Computed values

NiCoB₂ [Pmc2₁] by RPA@r²SCAN => formation energy per atom -0.19 eV atom⁻¹
Ba₂SiSe₄ [Ama2], B_Si defect, 1/4 substitution by PBEsol0 => calculated largest spacing between adjacent energy levels near the Fermi level 2.495 eV, net spin magnetic moment per cell 1 Bohr magnetons, largest atomic spin magnetic moment 0.205 Bohr magnetons
Au₆SrBa₂(101̄0) surface [P6/mmm], film thickness 14.3 Å by HISS => calculated band gap 0.00 eV
Ga₄YMg₂(001) surface [C2/c], film thickness 5.7 Å by HSE06 => electron work function 3.82 eV
H6AsNO4 [I-42d], Si substituting for As, 1 in 4 by GGA-PBEsol (remark: doubtful: the cell's symmetry or starting geometry may have kept it from a lower structure) => energy of substitution -2.25 eV
Ga₂LaSi₂ [P3̄m1] by vdW-DF3-opt2 => density of electronic states g(E) within roughly 0.4 eV on either side of the Fermi level 0.407 states/eV per atom
Pd₂₅Ta₉Si₂ [Immm], mid pair by HSE06 => density of electronic states g(E) within roughly 0.4 eV on either side of the Fermi level 0.313 states/eV per atom
RhCs₃F₆ [R3̄], Rhᵢ (q = 0) defect, 30-atom cell, μ_i = μ_i(pure element) by HSE06 (remark: doubtful: it includes the strain energy of another functional's geometry) => defect formation enthalpy ΔH_f 4.11 eV
Al₂AuAg [P1̄] by GGA-PBEsol => density of electronic states g(E) within roughly 0.4 eV on either side of the Fermi level 0.219 states/eV per atom
Ag₂S₃(100) surface [Fdd2], film thickness 12.0 Å by r²SCAN => ionization potential 5.63 eV
KIrS2 [R-3m], (11-20) surface, 7.4 Å film by HSEsol => ionization potential 4.19 eV
Cs2NbSeCl5 [I4mm], (100) surface, 7.3 Å film by HSE06 => calculated minimum direct energy gap 2.985 eV
Ti₃LaO₇ [P2₁/m], N_O defect (site 5 of 7), 1/28 substitution by r²SCAN+D3(BJ) (remark: doubtful: a missing or small moment may come from starting with too little spin, or none) => energy of substitution 2.66 eV
ordered Rb₀.₅K₀.₅PbI₃ [R3], Kᵢ (q = 0) defect, 30-atom supercell by GGA-PBEsol (remark: doubtful) => net spin magnetic moment per cell 0.327 Bohr magnetons, largest atomic spin magnetic moment 0.040 Bohr magnetons
CrRuO₄(010) surface [Cmmm], film thickness 9.6 Å by r²SCAN+rVV10 (remark: doubtful) => density of electronic states g(E) within roughly 0.2 eV on either side of the Fermi level 0.429 states/eV per atom, electron spin polarization in an energy window around E_F 37.55 %, largest atomic spin magnetic moment 2.075 Bohr magnetons
ordered GaSe₀.₅S₀.₅ [Imm2], two-dimensional crystal, 1 monolayer by rev-vdW-DF2 => EA 4.06 eV